According to PET-OMAD-S (machine-learned potential), VMo2B2 (space group #127) has a volume of 11 Å³ per atom.

At the PBEsol level, HfZrSi2O8 (space group #82) shows a volume of 10 Å³ per atom.

At the LDA level, TiGaAl (space group I41/amd) shows a volume of 15 Å³ per atom.

According to PET-MAD-S 1.6 (machine-learned potential), Pt4CuGa (space group C2/m) has a volume of 14 Å³ per atom.